Computed values

Crystal	Case	Theory	Average Born dynamical charge of Zn transverse to the c axis [e]	Average cc component of the Born effective charge tensor of Zn [e]	Average Born dynamical charge of Cd transverse to the c axis [e]	Average cc component of the Born effective charge tensor of Cd [e]	Average Born dynamical charge of O transverse to the c axis [e]	Average cc component of the Born effective charge tensor of O [e]
wurtzite ZnO with Cd on 8.33% of the cation sites	(0001) film at -1% biaxial strain, one quasi-random Zn44Cd4O48 cell	r²SCAN+rVV10	2.09	2.16	2.19	2.26	-2.10	-2.17